Simulation summary

[the study of a defect in DD-RSH-CAM (in r2SCAN+rVV10's lattice)] Bi2Sr2Se5 (space group P-3m1), O_i defect: defect acceptor ionization energy EA − EV from DD-RSH-CAM = 0.91 eV, DD-RSH-CAM energy separation between the deepest defect level and the nearer of the VBM and CBM = 0.45 eV
[the study of a defect in DD-RSH-CAM (with r2SCAN's lattice and size correction)] 8H-SiC, Cr_Si defect: defect acceptor ionization energy EA − EV from DD-RSH-CAM = 2.36 eV, DD-RSH-CAM energy separation between the deepest defect level and the nearer of the VBM and CBM = 0.52 eV
[a hydrogen-like model (on r2SCAN+rVV10's band mass)] Bi2Ca4O (space group I4/mmm), V_Ca defect (remark: a hydrogen-like estimate): defect acceptor ionization energy EA − EV from DD-RSH-CAM = 0.01 eV, DD-RSH-CAM energy separation between the deepest defect level and the nearer of the VBM and CBM = 0.03 eV
[a hydrogen-like model (on r2SCAN+rVV10's band mass)] β-SnS (space group Cmcm), V_Sn defect (remark: a hydrogen-like estimate): defect acceptor ionization energy EA − EV from DD-RSH-CAM = 0.00 eV, DD-RSH-CAM energy separation between the deepest defect level and the nearer of the VBM and CBM = 0.00 eV
[a hydrogen-like model (on r2SCAN+rVV10's band mass)] β-As2Te3 (space group R-3m), Li on As's site (remark: a hydrogen-like estimate): defect acceptor ionization energy EA − EV from DD-RSH-CAM = 0.00 eV, DD-RSH-CAM energy separation between the deepest defect level and the nearer of the VBM and CBM = 0.00 eV
[the study of a defect in DD-RSH-CAM (on r2SCAN+rVV10's structures)] ordered AlSb0.5As0.5 (space group P-4m2), O_i defect: defect acceptor ionization energy EA − EV from DD-RSH-CAM = 0.78 eV, DD-RSH-CAM energy separation between the deepest defect level and the nearer of the VBM and CBM = 0.64 eV
[the study of a defect in DD-RSH-CAM (with r2SCAN+rVV10's lattice and size correction)] Ag2HgSiTe3Se (space group Cm), Cd on Si's site: defect acceptor ionization energy EA − EV from DD-RSH-CAM = 0.10 eV, DD-RSH-CAM energy separation between the deepest defect level and the nearer of the VBM and CBM = 0.38 eV
[the study of a defect in DD-RSH-CAM (with r2SCAN's lattice and size correction)] GaAs, V_As defect: defect acceptor ionization energy EA − EV from DD-RSH-CAM = 1.14 eV, ΔE between deepest V_anion level and nearest band edge (DD-RSH-CAM) = 0.61 eV, donor level below the CBM (DD-RSH-CAM) = 0.61 eV
[the study of a defect in DD-RSH-CAM (with r2SCAN's lattice and size correction)] ordered Ga0.25Al0.75N (space group Pm), Mg_Ga defect: defect acceptor ionization energy EA − EV from DD-RSH-CAM = 1.29 eV, DD-RSH-CAM energy separation between the deepest defect level and the nearer of the VBM and CBM = 1.29 eV